tetragonal CrRu2Ga2 in I4/mmm, #139 was studied in r²SCAN, where its magnetic moment per atom equals 0.41 μB per atom.
La2SeSF2 in P4mm (1 + 1 superlattice) was studied in r²SCAN, where its average electron effective mass equals 0.47 m_0.
tetragonal Pt4NiCu3 in P4/mmm, #123 was studied in SevenNet-0 (machine-learned potential), where its c44 equals 74.48 GPa, its frequency of the highest optical mode at Γ in the computed cell equals 219.1 cm⁻¹, its νH equals 0.366, its polycrystalline longitudinal elastic wave velocity vl equals 4.328 km s⁻¹, its polycrystalline transverse sound velocity equals 1.988 km s⁻¹ and its elastic Debye temperature θD equals 277.4 K.
tetragonal Ca2MoSeO8 in I-4, #82 (SL with (m, n) = (1, 1)) was studied in MS2, where its theoretical E_gap equals 4.03 eV.